Simulation summary

formula  case  theory  remark  energy change on reactive adsorption of the gas-phase molecule (negative if exothermic) [eV]
Hf(NEt2)4 adsorbed on amorphous HfO2 with 6.7 OH per nm²  coverage 0.42 per nm², reacted: HfC16H41N4 (with H from the surface, on O)  rev-vdW-DF2//r²SCAN+rVV10  not checked against measurements; one small patch, and a learned potential made the glass; other products may be lower  -1.65
ClF3(ads) on dehydrated amorphous SiO2, 1.4 free OH per 100 Å², strained Si exposed  coverage 0.69 per nm², reacted: split into OFCl (with O from the surface, unbound) and 2 × F (on Si), 2 Cl-F bonds opened  ωB97M-V//r²SCAN+rVV10  the same calculation in r2SCAN+rVV10 missed its lab check; one small patch, and a learned potential made the glass; the surface is metastable, as it has a lower form; other products may be lower  -4.58
CF2 adsorbed on Si(100)-(2×1), with one Cl on each dimer atom  coverage 0.85 per nm², reacted: its C on 2 Si, inserted into a surface bond, and in the surface 1 Si-Si bond opened  rev-vdW-DF2//r²SCAN+rVV10  not checked against measurements; other products may be lower  -2.06
distorted cubic TaN(100), bare, with adsorbed CO  coverage 0.65 per nm², reacted: CNO (with N from the surface, on Ta)  RPBE  the same calculation in r2SCAN+rVV10 missed its lab check; the thin slab distorts; the surface is metastable, as it has a lower form; other products may be lower  -1.93
Si(OEt)4 adsorbed on bare RuAl(110)  coverage 1.00 per nm², reacted: split into SiC6H15O3 (on Al and Ru) and C2H5O (on Al and Ru), 1 Si-O bond opened  r²SCAN+rVV10  this method missed its lab check; other products may be lower  -2.13
adsorbed WCl5 on bare Mo(110)  coverage 0.89 per nm², reacted: split into WCl (on Mo) and 4 × Cl (on Mo), 4 W-Cl bonds opened  r²SCAN+rVV10  this method missed its lab check; other products may be lower  -8.46
SnCl4 adsorbed on bare Ru(0001)  coverage 0.99 per nm², reacted: split into Sn (on Ru) and 4 × Cl (on Ru), 4 Sn-Cl bonds opened  vdW-DF2  the same calculation in r2SCAN+rVV10 missed its lab check  -4.97
CO2 adsorption on AlN(0001) covered by NH2 on 0.75 and NH3 on 0.25 of the top Al atoms  coverage 1.00 per nm², reacted: CH2NO2 (with NH2 from the surface, on Al)  r²SCAN+rVV10  not checked against measurements; the slab has an unscreened polarization field; other products may be lower  -1.02
CF2 adsorbed on amorphous Si2N2O with 1.7 NH2, 3.4 OH and 3.4 NH per nm²  coverage 0.85 per nm², reacted: its C on 1 N and 1 Si, inserted into a surface bond, and in the surface 1 Si-N bond opened  RPBE-D3//r²SCAN+rVV10  not checked against measurements; one small patch, and a learned potential made the glass; the surface is metastable, as it has a lower form; other products may be lower  -1.84
HexSH adsorbed on W(110), with half a layer of O in threefold hollows (2×1)  coverage 0.88 per nm², reacted: split into C6H13S (on W) and H (on W), 1 S-H bond opened  vdW-DF2  not checked against measurements; other products may be lower  -1.85
NH2 adsorbed on Ge(100)-(2×1), with one OH and one H on each dimer, and every OH on the same side of the row  coverage 0.78 per nm², reacted: NH3 (with H from the surface, unbound)  ωB97M-V//r²SCAN+rVV10  not checked against measurements; other products may be lower  -2.25
AlMe2Cl adsorbed on bare anatase TiO2(001)  coverage 0.78 per nm², reacted: split into AlCH3Cl (on O and Ti) and CH3 (on Ti), 1 Al-C bond opened  RPBE-D3//r²SCAN+rVV10  not checked against measurements; the real surface's reconstruction is left out; counts from the monomer, though the vapour can be largely dimers; other products may be lower  -3.39
substrate-free MoS2 monolayer with sulfur vacancies on 1/16 of its top-face S sites and adsorbed MoO2Cl2  coverage 0.72 per nm², reacted: split into MoOCl2 (on S) and O (on Mo), 1 Mo-O bond opened  r²SCAN+rVV10  not checked against measurements; other products may be lower  -1.37
N2O on 1 ML H-capped 4H-SiC(0001) (one H atop each top Si)  coverage 1.02 per nm², reacted: split into N2 (unbound) and OH (with H from the surface, on Si), 1 N-O bond opened  RPBE-D3//r²SCAN+rVV10  not checked against measurements; other products may be lower  -3.64
adsorbed SiCl2 on bare Ir(111)  coverage 0.98 per nm², reacted: split into SiCl (on Ir) and Cl (on Ir), 1 Si-Cl bond opened  rev-vdW-DF2  the same calculation in r2SCAN+rVV10 missed its lab check; other products may be lower  -3.56
adsorbed H2Se on bare Rh(111)  coverage 1.01 per nm², reacted: split into Se (on Rh) and 2 × H (on Rh), 2 Se-H bonds opened  r²SCAN+rVV10  this method missed its lab check; other products may be lower  -4.06
SF4 on Si0.5Ge0.5(100)-(2×1):H, one H on every dimer atom  coverage 0.82 per nm², reacted: split into SF3 (on Ge) and F (on Si), 1 S-F bond opened  HSE06-D3//r²SCAN+rVV10  not checked against measurements; one random arrangement of the alloy; other products may be lower  -1.76
ZnEt2 adsorbed on bare β-Mo2N(001)  coverage 0.69 per nm², reacted: split into Zn (on Mo) and 2 × C2H5 (on Mo), 2 Zn-C bonds opened  vdW-DF2  the same calculation in r2SCAN+rVV10 missed its lab check; the surface is metastable, as it has a lower form; other products may be lower  -1.54
BCl3 adsorbed on hydroxylated wurtzite ZnO(0001) with 5.6 bridging OH per nm²  coverage 0.92 per nm², reacted: split into BCl (on O) and 2 × Cl (on Zn), 2 B-Cl bonds opened  HSE06-D3//r²SCAN+rVV10  not checked against measurements; the slab has an unscreened polarization field; other products may be lower  -5.48
Zr(NEtMe)4 adsorbed on TiN(111), with a full layer of O in the places of the next N, and H on one O in three  coverage 0.62 per nm², reacted: ZrC12H35N4 (with H3 from the surface, on O)  vdW-DF2  not checked against measurements; an idealized termination; other products may be lower  -2.74
H2O/monoclinic ZrO2(-111) adsorption system, bare surface  coverage 0.75 per nm², reacted: split into OH (on Zr) and H (on O), 1 O-H bond opened  rev-vdW-DF2//r²SCAN+rVV10  other products may be lower  -1.33
SiH2Cl2 precursor or reactant on an unpassivated β-Ga2O3(010) surface  coverage 0.73 per nm², reacted: split into SiH2 (on O) and 2 × Cl (on Ga), 2 Si-Cl bonds opened  rev-vdW-DF2//r²SCAN+rVV10  not checked against measurements; the surface is metastable, as it has a lower form; other products may be lower  -3.60
EtSH adsorbed on hydroxylated bixbyite In2O3(111), with 3.4 bridging OH per nm²  coverage 0.56 per nm², reacted: split into C2H5S (on In) and H (on O), 1 S-H bond opened  ωB97M-V//r²SCAN+rVV10  not checked against measurements; other products may be lower  -1.45
adsorbed SnBr4 on bare Cu(111)  coverage 1.14 per nm², reacted: split into SnBr2 (on Cu) and 2 × Br (on Cu), 2 Br-Sn bonds opened  r²SCAN+rVV10 in VASP  this method missed its lab check  -4.36